First-principles data

| Formula | Space group | System | Functional | Result |
|---|---|---|---|---|
| W₃VS₇Se | Pm | neutral v_S center (site 3 of 7), calculated in a cell of 24 atoms | rVV10 | density of states within about 0.4 eV of the Fermi energy 0.308 states/eV per atom; DOS spin polarization near EF -6.59 %; net magnetic moment of the simulation cell (spin only) 1.096 μ_B; maximum spin magnetic moment on a single atom 0.532 μ_B |
| Y5Ge3 | P63/mcm | - | HSE06 | density of states within about 0.4 eV of the Fermi energy 0.416 states/eV per atom |